| formula | space group | system | functional | remark | surface formation energy [J m⁻²] |
|---|---|---|---|---|---|
| trigonal WAlCN | P3m1, No. 156 | (11-20) slab, 6.2 Å thick film | PET-OMat-S (machine-learned potential) | - | 1.60 |
| CaLiAs | P-62m | (10-10) surface, 18.6 Å film | DFT (PBE) | - | 0.91 |
| tetragonal gallium antimonide | I-4m2, No. 119 | (100) slab, 8.2 Å thick film | PET-OMat-S (machine-learned potential) | - | 0.29 |
| rhombohedral FeNi | R-3m, No. 166 | (10-10) slab, 3.6 Å thick film | DFT (PBE) | - | 2.23 |
| TiNb2MoN4 | P-6m2 | (11-20) surface, 7.3 Å film | DFT (r2SCAN) | doubtful: it includes the strain energy of another functional's geometry | 2.62 |
| tetragonal AgCo2 | I4/mmm, No. 139 | (110) slab, 7.5 Å thick film | EAM (force field) | - | 1.46 |
| orthorhombic PtIrGe2 | Pmc21, No. 26 | (010) slab, 18.8 Å thick film | DFT (PBE) | - | 1.60 |
| MnP-type platinum monogermanide | - | (001) slab, 9.3 Å thick film | PET-OMAD-S (machine-learned potential) | - | 1.28 |
| Cu3Au-type Cu3Pd | - | (111) slab, 8.4 Å thick film | DFT (PBEsol) | - | 1.66 |
| monoclinic AlGaInN3 | P21, No. 4 | (001) slab, 9.8 Å thick film | SCAN | doubtful: it includes the strain energy of another functional's geometry | 2.20 |
| orthorhombic ordered InAs0.5Sb0.5 | Pmn21, No. 31 | (100) slab, 6.8 Å thick film | PBE+D4 | doubtful: it includes the strain energy of another functional's geometry | 0.59 |
| w-BN | P63mc | (10-10) surface, 6.6 Å film | DFT-LDA | doubtful: it includes the strain energy of another functional's geometry | 0.68 |
| rock salt scandium antimonide | - | (001) slab, 14.7 Å thick film | DFT (PBEsol) | doubtful: it includes the strain energy of another functional's geometry | 0.67 |
| RuAs4 | P21/c | (010) surface, 5.1 Å film | DFT (PBE) | - | 0.64 |
| tetragonal ordered RuGa0.5Al0.5 | P4/mmm, No. 123 | (110) slab, 4.2 Å thick film | DFT (PBE) | doubtful: it includes the strain energy of another functional's geometry | 2.13 |
| monoclinic ordered Hf0.25Ti0.75N | C2/m, No. 12 | (010) slab, 6.1 Å thick film | DFT (PBEsol) | - | 3.03 |
| tetragonal ZnHg2SeTe2 | I-4m2, No. 119 | (100) slab, 4.5 Å thick film | SevenNet-0+D3(BJ) (machine-learned potential) | - | 0.25 |
| monoclinic VMnO4 | P21/c, No. 14 | (001) slab, 7.3 Å thick film | MACE-MPA-0 (machine-learned potential) | - | 0.69 |
| In2Al3P5 | Imm2 | (100) surface, 6.0 Å film | RPBE+D3(BJ) | doubtful: it includes the strain energy of another functional's geometry | 1.29 |
| Ga3AsSb2 | Cmc21 | (110) surface, 8.3 Å film | MACE-MPA-0 (machine-learned potential) | - | 0.40 |
| orthorhombic Ni2Pd3PtSi3 | Amm2, No. 38 | (010) slab, 21.1 Å thick film | DFT-LDA | doubtful: it includes the strain energy of another functional's geometry | 2.45 |
| Hf3O8 | Cmmm | (010) surface, 11.2 Å film | SevenNet-0 (machine-learned potential) | - | 0.82 |
| trigonal WHfC | P3m1, No. 156 | (11-20) slab, 6.2 Å thick film | DFT (PBEsol) | - | 3.28 |
| zinc blende aluminum arsenide | F-43m, No. 216 | (110) slab, 12.2 Å thick film | LAK | doubtful: it includes the strain energy of another functional's geometry | 0.89 |
| tetragonal sodium carbide | I41/acd, No. 142 | (110) slab, 7.1 Å thick film | DFT (PBEsol) | - | 0.47 |
| WMo | Cmmm | (010) surface, 13.4 Å film | DFT-LDA | doubtful: it includes the strain energy of another functional's geometry | 3.40 |
| rock salt zirconium mononitride | - | (001) slab, 9.1 Å thick film | DFT (PBEsol) | - | 1.65 |
| orthorhombic calcium orthoplumbate | Pbam, No. 55 | (010) slab, 9.9 Å thick film | PET-OMAD-S (machine-learned potential) | - | 1.07 |
| orthorhombic CoIrSi2 | Pmc21, No. 26 | (010) slab, 18.6 Å thick film | DFT (PBE) | - | 2.68 |
| monoclinic Sn2Ni3Ag2 | Cm, No. 8 | (010) slab, 10.0 Å thick film | MACE-MPA-0 (machine-learned potential) | - | 0.94 |
| trigonal Mg2PCl | P3m1, No. 156 | (11-20) slab, 9.9 Å thick film | DFT (PBE) | - | 0.58 |
| monoclinic ordered Sc0.25Al0.75N | Cm, No. 8 | (010) slab, 6.5 Å thick film | DFT-LDA | doubtful: it includes the strain energy of another functional's geometry | 1.97 |